With PET-OMAD-S (machine-learned potential), we obtain for HfNbTi2Si4 (Pmmm) an atomic volume of 15 A^3/atom. With DFT-PBEsol, we obtain for Ba2SnTiO6 (P4/mmm) ((110) biaxial strain, ε_∥ = +1%, ε_⊥ = 0) (remark: doubtful) a conduction-band effective mass of 0.67 m0. With r2SCAN+SOC, we obtain for bismuth tellurium chloride (BiTeCl) (P63mc) a direction-averaged hole mass m_h (harmonic mean) of 0.444 m0. Calculations on an isolated sheet of GeSb2SeTe3 (biaxial in-plane strain ε = +1.5%) with HSE06@PBE yield a calculated band gap of 0.4 eV. Calculations on a sheet of SnBi2Te4 (on the lattice of GeBi2Te4) with DFT-PBEsol yield a calculated band gap of 0.8 eV. Calculations on Ga4P2AsSb (Pmm2) (+1% (100) biaxial strain) with SevenNet-0+D3(BJ) (machine-learned potential) yield an atomic volume of 23 A^3/atom. With PET-OMAD-S (machine-learned potential), we obtain for VWCAs (R3m) a lowest Γ-point phonon frequency excluding acoustic modes (imaginary reported as negative) of 114.5 1/cm. With GFN1-xTB (tight binding), we obtain for PbSi4C2Ge3 (R3m) (-1.2% (0001) biaxial strain) a density of states N(E) averaged over approximately E_F ± 0.2 eV of 0.257 states/eV per atom. Calculations on Ta3CN2 (Pmm2) with PET-OMAD-S (machine-learned potential) yield an atomic volume of 11 A^3/atom. With PBE+D3, we obtain for LiBiO3 (R-3) an enthalpy of formation of -1.2 eV/atom. Calculations on ScGaAlN3 (I4mm) with DFT (LDA) yield a direction-averaged hole mass m_h (harmonic mean) of 0.311 m0. Calculations on Mg2GeSiN4 (Pc) with DFT (LDA) yield a direction-averaged hole mass m_h (harmonic mean) of 1.528 m0, a polycrystalline shear modulus in the Voigt-Reuss-Hill approximation of 96.74 GPa and an aggregate Young's modulus Y (VRH) of 245.6 GPa.